monoclinic Al4GaB3As8 [#8] was studied in r2SCAN, where its hole effective mass (harmonic mean over directions) equals 0.217 m₀.